Computed values

Task: estimate the r2SCAN meta-GGA result for a defect-free single crystal of face-centered cubic Au (uniaxial tension normal to (111) at 0 K, lateral lattice fixed, no shear, minimal cell (slip suppressed)).
Answer: mean lateral stress at the highest normal stress, tension positive 12.1 GPa

Task: estimate the r2SCAN meta-GGA result for Zr substituting for Al at the Σ5 (210)[001] symmetric tilt grain boundary in CsCl-type NiAl (one Zr atom per 0.37 nm² of boundary, pulled along its normal at 0 K with the lateral lattice held, 88-site bicrystal 5.7 Å across at its narrowest with boundaries 14 Å apart).
Answer: mean lateral stress at the highest normal stress, tension positive 10.7 GPa and shear stress on the boundary plane at the peak normal stress 0.0 GPa

Q: What does r2SCAN meta-GGA give for a perfect crystal of L12 Al3Sc (pulled normal to (210) at 0 K with the lateral lattice held and no shear, in its smallest cell, which allows no slip)?
A: The mean lateral stress at the highest normal stress, tension positive is 7.5 GPa.